otherwise clean Si0.25Ge0.75(001)-2×1, band of the bend of SiH bonded to two Ge and Si (the lower in wavenumber of 2 such; one mode per cell) at the reacting site before the step H* + H* → H2(g) (at neighbouring atoms of two dimers in one row (Si-H and Si-H)), 2.5 nm² cell
functional: r2SCAN+rVV10
remark: not checked against measurements
infrared band strength per cell for out-of-plane polarisation: 0.0 km/mol

wurtzite aluminum nitride, hafnium at the aluminum position (Hf$_\text{Al}$), charge -1, spin 1, about Cs symmetry, nucleus: Al with 4 N at 1.81 to 1.90 Å, 3.24 Å from the atom with the most spin, mean of 2 alike
functional: DD-PBE0 on HSE06 geometries
remark: the ground state is unsure; the sign means little, as η is near 1
²⁷Al nuclear quadrupole coupling constant (NQCC): 3.53 MHz

gaseous POCl2, name: dichlorooxophosphorus
functional: G0W0@ωB97X-D3(BJ)//ωB97X-D3(BJ)
remark: not checked against measurements
binding energy of occupied level 13 counted down from the HOMO, degenerate levels counted once: 16.0 eV
binding energy of occupied level 14 counted down from the HOMO, degenerate levels counted once: 16.3 eV
binding energy of occupied level 15 counted down from the HOMO, degenerate levels counted once: 19.1 eV
binding energy of occupied level 16 counted down from the HOMO, degenerate levels counted once: 19.7 eV
binding energy of occupied level 17 counted down from the HOMO, degenerate levels counted once: 26.3 eV
binding energy of occupied level 18 counted down from the HOMO, degenerate levels counted once: 27.2 eV

α-cristobalite SiO2(101) with 4.9 single silanols per nm², etch step (*O)3SiF + HF(g) + H2O(g) → (*O)2SiF2 + *OH + H2O(g) (HF breaking the Si-O back bond, with H2O as the proton's relay; biaxially strained by +2%), 1.70 nm² cell
functional: transition-state theory on HSE06-D3(BJ)//r2SCAN+rVV10 with a CCSD(T) cluster correction
remark: r2SCAN+rVV10 missed its lab check on barriers; a higher saddle may lie on the way; a lower path may exist
log10 of the rate constant in s⁻¹ for reaction from the adsorbed state at 25 °C: -11.8
log10 of the rate constant in s⁻¹ for reaction from the adsorbed state at 250 °C: -2.0
log10 of the rate constant in s⁻¹ for reaction from the adsorbed state at 600 °C: 3.2

N$_2$ on Si(111) terminated by one CH$_3$ group per surface Si atom, molecular adsorbate, areal density 0.87 nm⁻²
functional: r2SCAN+rVV10
adsorbate net charge from Bader analysis: -0.01 e
E$_{vac}$(after adsorption) − E$_{vac}$(before adsorption): -0.01 eV

bare hexagonal La$_2$O$_3$(0001), ordered monolayer of the thiol C18H38S (R-SH → RS* + H*, R = octadecyl, H* on a surface anion)
functional: r2SCAN+rVV10 on rev-vdW-DF2 geometries
remark: not checked against measurements; a small difference, which magnifies errors; at one density or more, includes a rearrangement of the surface
ΔE per added molecule (2.99 → 3.74 molecules/nm², ΔE < 0 favorable): -3.7 eV
ΔE per added molecule (3.74 → 4.99 molecules/nm², ΔE < 0 favorable): -0.3 eV

hafnium oxide (Pca2$_1$), nitrogen-carbon pair (N$_\text{O}$–C$_\text{O}$), charge state +1, 4-fold coordinated O site, C1 symmetry
functional: HSE06 at r2SCAN's lattice
carbon–nitrogen bond distance in the defect center: 1.318 Å

4H-silicon carbide, vanadium at the silicon position, 4H polytype, charge -1, spin 1, on the quasi-cubic site of Si, about C3v symmetry, nucleus: V with 4 C at 2.02 to 2.06 Å, part of the defect and with the most spin
functional: DD-PBE0 on HSE06 geometries
remark: not checked against measurements
vanadium-51 quadrupolar coupling C$_Q$: -0.83 MHz

Hf$_{0.5}$Zr$_{0.5}$O$_2$:(Sc,H) in the polar Pca2₁ phase, 6.25% cation-site Sc and 3.12% anion-site H, unstressed, disorder represented by a single Hf$_{15}$Zr$_{15}$Sc$_2$O$_{62}$H$_2$ quasirandom cell
functional: LDA
remark: not checked against measurements
a lattice parameter: 5.186 Å
b-axis lattice constant: 4.993 Å
c: 5.017 Å

non-crystalline In-Zn oxide of metal composition In:Zn = 1:2, O atom (bonded to 3 In and 2 Zn at 2.06 to 2.44 Å), defect-free quenched configuration #7
functional: r2SCAN
remark: such values missed their lab check; a learned potential made the glass
¹⁷O QCC (C_Q): 1.23 MHz
electric field gradient asymmetry parameter: 0.23

AlAs (F-43m), B on Al's site at the As core of the 30° Shockley partial, Burgers vector 1/6⟨112⟩, line along ⟨110⟩, glide plane (111), core structure: glide set, with its core atoms paired along the line, one defect per 16.1 Å of line
functional: dielectric-dependent r2SCAN hybrid on r2SCAN geometries
remark: the same calculation in r2SCAN missed its lab check in Si
dislocation binding energy of the defect with charge 0, positive if attractive: 0.32 eV

RuF₅(ads) → RuF₄(ads) + F(ads) on RuAl(100) (Al termination, Ru precoverage 22.3 nm⁻²), 1.07 nm² cell
functional: r2SCAN+rVV10//rev-vdW-DF2
remark: the same calculation in rev-vdW-DF2 missed its lab check on clean surfaces' barriers; the layer has a lower arrangement that the search missed; may include the slab's own magnetism; counts from the reactant's rearranged layer; the layer is metastable; further bonds break past the saddle
TS energy vs. gas-phase reactant: -5.52 eV
ΔE$_a$,app (covered − clean), with gas-phase reference states: 2.97 eV

clean α-Al$_2$O$_3$(0001) surface, Ti atom (bonded to 4 F, and to 3 O of the surface) of intact adsorbed TiF4, at a coverage of 0.73/nm²
functional: PBEsol ΔSCF on r2SCAN+rVV10 geometries
remark: its lab check passed, but had no case like this; partly dissociated, with a bond stretched by over 18%; its calibration, in a metal, may not carry over; less sure, as electrons probably drifted into a level that the hole pulls down; less sure for a transition metal in a compound
BE(Ti 2p3/2) relative to E$_{vac}$ of the surface prior to adsorption (single-line experimental calibration): 463.95 eV

layered hexagonal (held flat) ZnO with Se on 4.17% of the anion sites, variable-cell relaxation to zero stress, Zn$_{48}$O$_{46}$Se$_2$ supercell
functional: r2SCAN+rVV10
cell volume per cation: 23.23 Å³
c/a: 1.330

the reaction Al(C2H5)(Cp)* → Al(Cp)* + C2H5* on Al-terminated D023-ZrAl3(110)
functional: optB88-vdW//rev-vdW-DF2
remark: this method puts whole depositions too far uphill
energy of reaction with all species adsorbed separately: -0.08 eV

bare Co(0001), C atom (bonded to H and 2 C, and to Co of the surface) of intact adsorbed MgCp2, coverage 1.19 per nm²
functional: RPBE ΔSCF on r2SCAN+rVV10 geometries
remark: not checked against measurements; partly dissociated, with a bond stretched by over 18%; at best metastable, as a reacted form is lower
core-level C 1s binding-energy shift (relative to C bonded to H, 2 C and Mg in gaseous MgCp2, after adding the adsorbate-free surface's work function): -0.66 eV

zinc-blende indium phosphide, oxygen-oxygen pair (O$_\text{P}$–O$_\text{P}$), charge 0, C2v symmetry, local vibrational mode: the 3rd highest of 5, shared by the defect's O and O
functional: r2SCAN
remark: less sure, as it changed much with one k-point
harmonic wavenumber ν̃: 368 cm⁻¹
vibrational frequency in the harmonic approximation with both oxygen atoms of the defect as oxygen-18 rather than oxygen-16: 351 cm⁻¹

SiIOCH(CH$_3$)$_2$* on Si/Ti-terminated Ti$_5$Si$_3$(0001)
functional: r2SCAN+rVV10//rev-vdW-DF2
remark: the same calculation in rev-vdW-DF2 missed its lab check; run without spin, with rev-vdW-DF2's change with spin added; the program warned about an electronic state
formation energy referenced to gas-phase CH$_4$, H$_2$O, SiH$_4$, HI and H$_2$: -1.81 eV

thermal ALD of Mo on Mo(111) from Mo(C6H6)2, then O2, then H2, doses: 10 Pa for 2 s then 100 Pa for 10 s then 100 Pa for 10 s, with 5 s purges
functional: a mean-field microkinetic model on rev-vdW-DF2 (worse than guessing on published processes)
remark: this model missed its lab check; the model has no sink for the precursor's carbon, so any that stays limits growth; no sign that the precursor is stable; saturation is unsure, as dense layers rebuild the surface; rests on which adsorbates are assumed to crowd each other; the precursor may go on decomposing, so the real window may end far lower; the film may be impure
top of the ALD temperature window over a 50 to 400 °C sweep: 400 °C

amorphous In-Ga-Zn-O (In:Ga:Zn = 2:1:3), Ga atom (bonded to 4 O; 3.29 Å from the defect) at an O vacancy (charge +2; the missing O was bonded to 1 Ga and 2 Zn; nearest metals Zn at 2.0 Å, Ga at 2.4 Å, Zn at 2.7 Å, Zn at 2.8 Å and Ga at 3.3 Å)
functional: HSE06 on r2SCAN geometries
remark: such values missed their lab check; a learned potential made the glass; includes a lasting rearrangement of the glass
⁷¹Ga C_Q: 9.5 MHz

C in-diffusion at Si/Ti-terminated TiSi(210), axes b < c < a, 1.0 C atoms/nm², from its most stable site on the surface to that up to 2.15 Å deep
functional: BEEF-vdW on rescaled rev-vdW-DF2 geometries
remark: not checked against measurements
overall activation energy (no ZPE): 0.58 eV

gaseous MoMe, name: methylmolybdenum
functional: binary-encounter-Bethe (BEB) theory on G0W0 levels//ωB97X-D3(BJ)
remark: not checked against measurements
σ$_{max}$ (total electron-impact ionization): 11.0 Å²
electron impact energy at maximum σ$_{ion}$: 61 eV

GaP:Sn (F-43m, [Sn] = 1.5×10²¹ cm⁻³, 6.25% of the Ga sublattice), neutral dopants in a periodic supercell, undoped r2SCAN lattice parameters, without SOC
functional: LAK on r2SCAN geometries
remark: not checked against measurements
theoretical E$_C$ − E$_V$ of the undoped host: 2.241 eV

regular Si-O bond near the interface of HfO2/nitrided SiO2 on Si(001), 1.4 Å into the amorphous SiO2 from interface 2, the first interface of SiO2 with HfO2, total charge 0, reaction: Si-O + H2 → Si-H + H-O
functional: r2SCAN
remark: one path at one site in one model; an end point may not be fully relaxed; not checked against measurements
activation energy of the reverse reaction: 0.52 eV

monoclinic HfO2(001) between Ti3AlC(001) electrodes, Ti atom (bonded to 2 C at 2.02 Å, 1 O at 2.05 Å and 2 Al at 2.83 to 2.91 Å; bonded to the added O; 2.2 Å into the electrode from the electrode's other outer plane) at interstitial O (4.1 Å into the electrode from the electrode's outer plane) in a stack
functional: LAK ΔSCF on r2SCAN geometries
remark: atoms' shifts narrowly missed their lab check; one small model of the interface; the stack's own moments are left out
Ti 2p core-level shift relative to the same atom in the defect-free structure: 0.29 eV

an extra Rh atom in amorphous HfAl2O5, charge +3, Fermi level at mid-gap, mean over cells' lowest sites
functional: PBEsol on r2SCAN geometries
remark: not checked against measurements; a learned potential made the glass; the glass settled further in some cells
E$_{sol}$ (ref. bulk Rh): 4.15 eV
solution energy (atomic Rh reference): -2.52 eV

the reaction BH3* → BH2* + H* on Ru(0001) precovered with 23.6 B per nm², 1.02 nm² cell
functional: r2SCAN+rVV10//rev-vdW-DF2
remark: the same calculation in rev-vdW-DF2 missed its lab check on clean surfaces' barriers; the surface itself rearranges; the layer rearranges into a lower form than its reference; the layer has a lower arrangement that the search missed; the saddle has no imaginary mode on a rigid slab; counts from the reactant's rearranged layer; the top may be too high, as its layer is in a higher form than the reactant's; the search may have missed a lower arrangement of the layer
activation energy from the adsorbed reactant: 0.45 eV

a Ga dangling bond (backed by three N) near the interface of SiO2 on the polar faces of Al0.25Ga0.75N, 0.6 Å into the Al0.25Ga0.75N from interface 1, the metal face, (0001), of Al0.25Ga0.75N against SiO2, total charge 0, reaction: among the atoms of Ga-H + NH3, a step that breaks Ga-H, Ga-O and N-H and forms Al-N, Al-H, Ga-O and H-H
functional: HSE06
remark: one path at one site in one model; the H2 is bound to the site; not checked against measurements
energy of reaction (final minus initial state): 1.20 eV

aqueous cleavage of the Si-C bond of SiF3-CH2SiH3 (a cluster model of SiC or SiCO) by F⁻ with NH4⁺, 1 M pre-complexed etchant, +3 explicit H2O, associative route
functional: r2SCAN-D4/SMD//B3LYP-D4
remark: this method missed its lab check
Gibbs free energy of activation ΔG‡ at 25 °C for the greatest climb from the reactants or any previously reached minimum (whether or not on the path): 106.9 kJ mol⁻¹
log10 k (Eyring, per bond, k in s⁻¹, 25 °C, 1 M preassociated etchant): -5.9

thermal ALD of NiSi with consecutive Ni(CH$_2$CHCH$_2$)$_2$, Si$_2$Cl$_6$ and H$_2$ exposures on Ni/Si-terminated NiSi(010), axis setting b < a < c, doses: 10 Pa for 2 s then 100 Pa for 10 s then 100 Pa for 10 s, with 5 s purges
functional: a mean-field microkinetic model on optB88-vdW//rev-vdW-DF2 (worse than guessing on published processes)
remark: this model missed its lab check; growth from the precursor alone may be false; the precursor already loosens a ligand as it lands; the model has no sink for the precursor's carbon, so any that stays limits growth; saturation is unsure, as dense layers rebuild the surface; unlimited, CVD-like growth from an endless supply of gas, off the film's composition, with solid C favoured
net growth per cycle of nickel at a deposition temperature of 200 °C: 1.5 atoms/nm²
net growth per cycle of silicon at a deposition temperature of 200 °C: 0.00 atoms/nm²
net growth per cycle of nickel at a deposition temperature of 300 °C: 98 atoms/nm²
net growth per cycle of silicon at a deposition temperature of 300 °C: 0.013 atoms/nm²
net growth per cycle of nickel at a deposition temperature of 400 °C: 5300 atoms/nm²
net growth per cycle of silicon at a deposition temperature of 400 °C: 0.57 atoms/nm²

Pca2_1 Hf$_{0.5}$Zr$_{0.5}$O$_2$ (001) slab in vacuum (6 cation layers), c as polar axis, alternating Hf and Zr planes, 1×2 cell, positive face terminated by 2 OH⁻ and negative face by 2 H⁺, 1 Ba for Hf with 1 O vacancy per cell of 53 Å², dopants in the outermost cation layer on the negative side
functional: one-shot HSE06 on r2SCAN+rVV10 orbitals and geometries
remark: the same calculation in r2SCAN+rVV10 missed its lab check; includes a rearrangement of a face with the dopants in the middle
E$_{seg}$ of Ba referenced to the middle of the film, negative = favorable: -2.421 eV per Ba

gas-phase dipolar dissociation e⁻ + W(CO)$_4$(thf) → W(CO)$_4$⁻ + THF⁺ + e⁻, thf: tetrahydrofuran
functional: B2GP-PLYP-D3(BJ)//ωB97X-D3(BJ)
remark: not checked against measurements
thermochemical threshold E$_{th}$(0 K): 9.07 eV